Simulation summary

GGA-PBEsol gives the band of the rock of CH3 bonded to In (mixed with the motion of the slab's own bonds; 3 modes per cell) at the reacting site after the step O-SiMe3* + InMe3 → O-InMe2* + SiMe4 (earlier: SiMe3(NMe2) binds at O-H and loses NMe2 as HNMe2) on α-cristobalite SiO2(101) surface with 4.9 single silanol groups per nm² (1.6 nm² surface cell) (remark: not checked against measurements; another conformer than in r2SCAN+rVV10; the product may have lower forms; less sure, as it couples to atoms that were held) an IR intensity per cell with the field normal to the surface of 73 km/mol.